First-principles data

formula, symmetry, case, method, remark, result, measured
gamma-CuI, F-43m, Te-on-I substitution (TeI), "the study of a defect (r2SCAN, against HSE06's band edges)", -, defect formation enthalpy at mid-gap EF under the growth conditions most favourable to the defect 0.01 eV, -
intermetallic K3Ir9In3Sn8, P-6m2, -, r2SCAN+rVV10, the magnetic order is undecided, magnetic moment per atom 0.02 Bohr magnetons per atom, -
BaPdPtTlIn, P4/nmm, (103) surface, r2SCAN meta-GGA, -, vacuum work function 3.44 eV, -
intermetallic TaWMoAl, Pmmm, -, r2SCAN meta-GGA, -, B0 229 GPa, -
Sn4Sb2Te, R-3m, -, r2SCAN+rVV10, -, enthalpy of formation -0.07 eV/atom, -
Ni4GaAl3, P4/mmm, -, r2SCAN meta-GGA, -, theoretical energy gap 0.00 eV, -
strontium cadmium iridium oxide Sr5CdIr4O18, C2, -, r2SCAN meta-GGA, -, D_calc 6.33 g/cm^3; formation energy ΔEcp relative to the most competing phases 35 meV per atom; cohesive energy 4.91 eV/atom, -
calcium thallium indium nitride Ca2Tl2In2N, P-3m1, -, "RPA on RPBE's orbitals, for r2SCAN's lowest face", -, surface energy γ (RPA) 0.48 J/m^2, -
potassium tin oxide K2Sn2O3, P4_2/nnm, (001) surface plane, r2SCAN meta-GGA, -, surface energy per unit area 0.54 J/m^2, -
osmium boride Os2B3, P-6m2, -, r2SCAN meta-GGA, -, D_calc 14.36 g/cm^3; formation energy ΔEcp relative to the most competing phases 12 meV per atom; cohesive energy 7.22 eV/atom; DOS at EF 0.18 per eV per atom, "Os2B3 (hexagonal, P63/mmc): density 14.48 g/cm³ (theoretical density from lattice)"
RbKMgSiTe2Se2, Cmm2, -, HSE06 hybrid DFT, -, theoretical direct band gap 2.62 eV; theoretical band gap with SOC 2.39 eV, -
GeS, I41/acd, -, r2SCAN+rVV10, -, magnetic moment per atom 0.00 Bohr magnetons per atom, -
InBS3, R-3, -, r2SCAN+rVV10, -, enthalpy of formation -0.55 eV/atom, -
CsLiB2C14, Pmmm, -, DFT-LDA, -, B0 121 GPa, -
OsTe16S7O56, Pm, -, HSE06 hybrid DFT, -, theoretical band gap with SOC 2.14 eV, -
sodium bismuth niobium oxide Na7Bi3Nb4O21, R3, -, HSE06 hybrid DFT, -, theoretical energy gap 3.09 eV, -
MnFe3As8, P2/m, -, r2SCAN meta-GGA, -, theoretical energy gap 0.00 eV, -
Y3AgSiSe7, P6_3, -, r2SCAN+rVV10, -, shear modulus G 31 GPa; E-modulus 80 GPa, -
alpha-NaFeO2-type KBiS2, -, -, rev-vdW-DF2, -, D_calc 4.81 g/cm^3; formation energy ΔEcp relative to the most competing phases -80 meV per atom, -
cesium tantalum arsenide CsTaAs2, C2/c, -, r2SCAN+rVV10, -, volume per atom 35.9 Å³/atom, -
SrBiO2Cl, I4mm, -, r2SCAN+rVV10, -, B0 46 GPa, -
cesium lead indium bromide Cs6Pb5InBr18, P1, (10-2) surface plane, r2SCAN+rVV10, perhaps lowered by a distortion, surface energy per unit area 0.27 J/m^2, -
Mn2InTaO6, R3, -, r2SCANh, -, volume per atom 11.8 Å³/atom, -
Be2GeSi7O18, P1, -, a search for surface states (r2SCAN), -, theoretical combined extension of occupied and unoccupied surface states into the gap 0.66 eV; theoretical intrusion of filled surface bands into the bulk gap 0.26 eV; theoretical in-gap extent of unoccupied surface states below the bulk CBM 0.40 eV, -
CsTa13GaBi4, P2/m, -, r2SCAN meta-GGA, -, enthalpy of formation -0.05 eV/atom, -
potassium barium bismuth telluride KBa3BiTe2, Cc, -, r2SCAN meta-GGA, -, D_calc 5.20 g/cm^3; formation energy ΔEcp relative to the most competing phases 33 meV per atom; cohesive energy 3.55 eV/atom, -
NiTi(PO4)2, C2/m, -, r2SCAN+U, -, B0 101 GPa, -
PaO(BO3), Amm2, -, r2SCAN+rVV10, -, magnetic moment per atom 0.00 Bohr magnetons per atom, -
KLiY2Ge2S6, P21/m, -, DFT (PBEsol), -, magnetic moment per atom 0.00 Bohr magnetons per atom, -
actinium copper antimonide AcCuSb2, I4/mmm, (103) surface plane, DFT (PBEsol), -, surface energy per unit area 0.86 J/m^2, -
Be13C5N2, Pnma, -, r2SCAN meta-GGA, -, magnetic moment per atom 0.00 Bohr magnetons per atom, -
TaO2I, Cmcm, -, r2SCAN meta-GGA, -, D_calc 7.15 g/cm^3; formation energy ΔEcp relative to the most competing phases -17 meV per atom; cohesive energy 6.07 eV/atom, -